DFT results

At the DFT (r2SCAN) level, Ba2PbIrO6 [C2/m, monoclinic] shows a NN Ir–O separation of 1.94 Å, a NN Pb–O separation of 2.44 Å and a NN Ba–O separation of 2.70 Å.

According to r2SCAN+rVV10, C24H30N4NiO2 [P-1, triclinic] has a NN H–C separation of 1.08 Å, a NN C–O separation of 1.28 Å, a NN N–C separation of 1.33 Å and a NN Ni–O separation of 1.82 Å.

According to r2SCAN+U, RbFe(SeO4)2 [P321] has a NN Se–O separation of 1.62 Å, a NN Fe–O separation of 2.02 Å and a NN Rb–O separation of 3.06 Å.

At the DFT (r2SCAN) level, Ca2YMgSe4 [P2/m, monoclinic] shows a NN Mg–Se separation of 2.80 Å, a NN Y–Se separation of 2.87 Å and a NN Ca–Se separation of 2.90 Å.